## free-standing (100) slab of polar orthorhombic (Pca21) ZrO2 with 6 cation layers, polar axis c, 1×2 cell, bare, doped with 1 N for O and 1 F for O per 51 Å² cell, dopants in the second cation layer
r²SCAN+rVV10 results
remark: not checked against measurements; the doped film is only metastable
shortest distance from F to N: 2.91 Å
mean change in the bond vectors far from the dopants: 0.02 Å